DFT results

formula  functional  shortest Al-Ti distance (adsorbate Al, surface Ti) [Å]  shortest bond between an Al atom of the adsorbate and an Al atom of the surface [Å]  shortest F-Al distance (adsorbate F, surface Al) [Å]  r(Al–C) within the adsorbate [Å]  r(C–H) within the adsorbate [Å]  r(Al–F) within the adsorbate [Å]
Al(CH3)F adsorbed on Al-terminated γ-TiAl(110)  rev-vdW-DF2  2.68  2.77  1.87  1.97  1.10  1.89